At the DD-RSH-CAM level, the ruthenium interstitial (Ru_i) in bixbyite scandium oxide (remark: this charge state isn't settled) shows a shortest Ru–O bond length, q = +5 of 1.91 Å, a shortest Ru–O bond length, q = +4 of 1.93 Å, a shortest Ru–O bond length, q = +3 of 2.03 Å, a shortest Ru–O bond length, q = +2 of 2.09 Å, a shortest Ru–O bond length, q = +1 of 2.12 Å and a shortest Ru–O bond length, q = 0 of 2.12 Å.

According to HSE06, interstitial Ru in rhombohedral BaTiO3 [R3m] has a shortest Ru–O bond length, q = 0 of 2.06 Å.

At the r²SCAN level, a ruthenium substitutional on silicon (Ru_Si) in zircon-type ZrSiO4 (remark: this charge state isn't settled) shows a shortest Ru–O bond length, q = +1 of 1.78 Å, an off-center displacement of Ru (charge state +1) of 0.04 Å, a shortest Ru–O bond length, q = 0 of 1.83 Å, an off-center displacement of Ru (charge state 0) of 0.00 Å, a shortest Ru–O bond length, q = -1 of 1.89 Å and an off-center displacement of Ru (charge state -1) of 0.00 Å.